First-principles data

* first TS in the Sc-O bond-breaking reaction of HF₂⁻(aq) with the Sc₂O₃ model cluster ScF₂(H₂O)-OSc(OH)₂(H₂O), 3 further explicit waters, etchant at 1 mol/L, a path on which the metal first binds the new group; at this point: Sc-F forms: B3LYP-D4/C-PCM interatomic distance r(Sc-O) for the bond to the departing group 2.080 Å, abs(ν_imag) 120 cm⁻¹, d(Sc–F) of the forming bond 2.790 Å, attack angle relative to the bond to the leaving group 76 °